Calculated properties

DFT-PBEsol predicts that Au4S3 (I41/amd) has a N(E) within ~0.4 eV of EF of 0.417 states/eV per atom.
DFT-r2SCAN predicts that tetragonal Sc6Ag2Ga3Sn (I4mm) has a N(E) within ~0.4 eV of EF of 0.697 states/eV per atom.